When Sr2RhN2 in I4/mmm is calculated with r²SCAN, the formation energy is -0.60 eV per atom.
We ran r2SCAN+U shifted to the HSE06 gap on Fe3OF5 in P1 and found that its n(0) is 1.74, its ion-clamped dielectric constant is 3.04, its real refractive index (589 nm) is 1.80, its double refraction at long wavelengths is 0.141, its 589 nm birefringence is 0.203 and its direct absorption onset at α = 1 μm⁻¹ is 1.88 eV.
When C17H11MnN5S2 in C2/c is calculated with r2SCAN+rVV10, the C–H nearest-neighbor distance is 1.08 Å, the C–N nearest-neighbor distance is 1.18 Å, the C–S nearest-neighbor distance is 1.61 Å and the Mn–N nearest-neighbor distance is 2.02 Å.
When Hg4SiSe6 in Cc is calculated with r2SCAN+rVV10, the mean Bader effective charge Q_B of Hg is 0.45 e, the mean Bader effective charge Q_B of Si is 2.28 e and the mean Bader effective charge Q_B of Se is -0.68 e.